First-principles data

crystal, system, method, remark, "core-level Co 2p3/2 binding energy (from the vacuum level of the adsorbate-free surface, calibrated to one measured line) [eV]"
pristine am-InGaZnO4 surface, "Co atom (bonded to 5 C and Co; one of 2 alike) of intact adsorbed dicobalt hexacarbonyl tert-butylacetylene, coverage = 0.86/nm2", PBEsol ΔSCF on r2SCAN+rVV10 geometries, "its lab check passed, but had no case like this; one small patch, and a learned potential made the glass; its calibration, in a metal, may not carry over; less sure for a transition metal in a compound", 786.63